compound  symmetry  case  functional  remark  result
monoclinic TiSn$_3$S$_7$Se  Cm, No. 8  -  PBEsol  doubtful: it includes the strain energy of another functional's geometry  enthalpy of formation -0.6 eV atom⁻¹
rock-salt germanium carbide(001) surface  Fm$\bar{3}$m, No. 225  thickness t = 8.7 Å  PBEsol  -  surface energy per unit area 0.8 J/m²
tetragonal ruthenium dioxide(100) surface  P4$_2$/mnm, No. 136  thickness t = 11.2 Å  PBEsol  -  surface energy per unit area 1.6 J/m²
rock-salt titanium nitride(001) surface  Fm$\bar{3}$m, No. 225  thickness t = 14.7 Å  vdW-DF-C09  -  density of states within about 0.2 eV of the Fermi energy 0.436 states/eV per atom
MoReSe2S2  -  sheet  PET-MAD-S 1.6 (machine-learned potential)  -  ΔE$_{mix}$ vs. isostructural 2D MoReS$_4$ and 2D MoReSe$_4$ -2.853 meV atom⁻¹
monoclinic InAl$_6$  C2/m, No. 12  -  PBEsol  -  density of states within about 0.2 eV of the Fermi energy 0.397 states/eV per atom
2H-SiC  P63mc  neutral C-on-Si antisite, under -0.75% of biaxial strain in the (0001) plane, 36-atom cell, C-rich  RPBE  doubtful: it includes the strain energy of another functional's geometry  ΔE$_f$ 2.6 eV
Ba2SrSn3O9  P-3m1  N substituting for O (4-fold site), 1 in 18  SevenNet-l3i5 (machine-learned potential)  -  substitution energy E$_{sub}$ 4.9 eV
chalcopyrite silver gallium sulfide(110) surface  -  thickness t = 10.0 Å  r2SCAN  -  mean nearest-neighbour distance 2.307 Å; slab thickness d between the centres of the outermost atoms 9.225 Å; minimum distance between any two atoms 2.160 Å
rhombohedral TiAlGa$_2$O$_6$  R3, No. 146  -  SevenNet-l3i5 (machine-learned potential)  -  bulk modulus B$_0$ 207 GPa
cubic TaAl$_{12}$(001) surface  Im$\bar{3}$, No. 204  thickness t = 7.7 Å  PET-OMat-S (machine-learned potential)  -  surface energy per unit area 1.1 J/m²
orthorhombic B$_3$NP$_2$(100) surface  Imm2, No. 44  thickness t = 9.0 Å  PET-OMat-S (machine-learned potential)  -  surface energy per unit area 1.1 J/m²